DFT results

[transition-state theory on HSE06-D3(BJ)//r2SCAN+rVV10] hydrogen-terminated Si(110) surface, reaction Si3H8(g) + H* → SiH3* + Si2H6(g) (exchange with a surface group; the molecule's Si atom gives one of its own H atoms to the leaving group, and takes the surface's) at a surface Si atom, A = 1.25 nm² per surface cell (remark: not checked against measurements): log10 r (r in s⁻¹ per free site), from the gas phase at 1 Torr and 400 °C = -8.7, log10 r (r in s⁻¹ per free site), from the gas phase at 1 Torr and 600 °C = -6.4, log10 r (r in s⁻¹ per free site), from the gas phase at 1 Torr and 800 °C = -4.9, log10 r (r in s⁻¹ per free site), from the gas phase at 1 Torr and 1000 °C = -3.8, log10 k (s⁻¹) for barrier crossing from the adsorbed state, 400 °C = -0.8, log10 k (s⁻¹) for barrier crossing from the adsorbed state, 600 °C = 2.2
[HSE06 on r2SCAN geometries] InGaZnO4 in the amorphous state, O atom (bonded to 1 In, 1 Ga and 2 Zn; 3.98 Å from the defect) at an O vacancy holding one H (charge +1; as H on metal; the missing O was bonded to 1 In, 2 Ga and 1 Zn; nearest metals Zn at 2.0 Å, Ga at 2.2 Å, In at 2.3 Å, Zn at 3.3 Å and Ga at 3.4 Å) (remark: such values missed their lab check; a learned potential made the glass; includes a lasting rearrangement of the glass; the sign means little, as η is near 1): ¹⁷O quadrupole coupling C_Q (eQV_zz/h) = 1.30 MHz
[r2SCAN ΔSCF] monoclinic Ga2O3, Sr at the Ga position (Sr_Ga), charge -1, on the Ga site with 6 O at 1.94 to 2.07 Å, atom: O with 2 Ga at 1.78 Å and 1 Sr at 2.26 Å, 2.3 Å from the defect (remark: such values missed their lab check): O 1s BE shift referenced to the same crystallographic site in the pristine host = -1.22 eV, O 1s core-level binding energy shift relative to the average over O sites in the perfect crystal = -1.10 eV, initial-state term of ΔEB(O 1s) (defective minus perfect crystal, same site) = -1.38 eV, final-state term of the O 1s CLS (referenced to the equivalent site in the defect-free bulk) = 0.16 eV
[r2SCAN+rVV10 on r2SCAN geometries] amorphous La2Si2O7 with one added Ru atom, q = -1, EF = Eg/2 above the VBM, average of the lowest-energy sites of all cells (remark: not checked against measurements; a learned potential made the glass): solution energy with bulk ruthenium as the reference state = 4.51 eV, dissolution energy with respect to a free Ru atom = -2.16 eV